Calculated properties

With RPBE, we obtain for the (10-12) surface of LaNiP (P63/mmc) a DFT-RPBE adsorption energy Ead of molecularly adsorbed N2 of -0.61 eV and an E_ads(dissociated N2, adjacent fragments, RPBE) of -0.14 eV. With RPBE, we obtain for the (111) face of SrRh2B2 (Fddd) a DFT-RPBE adsorption energy Ead of molecularly adsorbed N2 of -0.12 eV. With RPBE, we obtain for the (100) face of NdRuSi2 (P2_1/m) a DFT-RPBE adsorption energy Ead of molecularly adsorbed N2 of -0.24 eV. Calculations on the (110) face of Mo2AlB2 (P4/mbm) with RPBE yield a DFT-RPBE adsorption energy Ead of molecularly adsorbed N2 of -1.27 eV. With RPBE, we obtain for the (111) face of TiAuAl2 (P4/mmm) a DFT-RPBE adsorption energy Ead of molecularly adsorbed N2 of -0.46 eV. With RPBE, we obtain for the (001) face of W2MoReC4 (Pmm2) a DFT-RPBE adsorption energy Ead of molecularly adsorbed N2 of -0.50 eV. With RPBE, we obtain for the (010) face of LaPdAl2 (Cmcm) a DFT-RPBE adsorption energy Ead of molecularly adsorbed N2 of -1.03 eV. With RPBE, we obtain for the (110) face of AcRhSi (P2_13) a DFT-RPBE adsorption energy Ead of molecularly adsorbed N2 of -0.38 eV. With RPBE, we obtain for the (010) face of TbNiAl2 (Cmcm) a DFT-RPBE adsorption energy Ead of molecularly adsorbed N2 of -0.70 eV. With RPBE, we obtain for the (110) face of Gd4Ru3Pd (Im-3m) a DFT-RPBE adsorption energy Ead of molecularly adsorbed N2 of -0.95 eV. With RPBE, we obtain for the (131) face of LaNiGa2 (Cmmm) a DFT-RPBE adsorption energy Ead of molecularly adsorbed N2 of -0.36 eV. With RPBE, we obtain for the (210) face of TaFeP (Pnma) a DFT-RPBE adsorption energy Ead of molecularly adsorbed N2 of -0.49 eV.